Computed values

Calculations on YScTe2Se2 (P-1) (temperature: 600, bands: hse06, carriers: electrons, doping: 19) with strained cells' levels (r2SCAN, without spin-orbit coupling) yield an electrons' deformation potential of 4.3 eV.

Calculations on GeSeS (P4₂mc, tetragonal) (carriers: holes) with HSE06 with spin-orbit coupling where it matters, averaged at 300 K, over all directions yield a mean hole mass in HSE06 of 0.78 mₑ.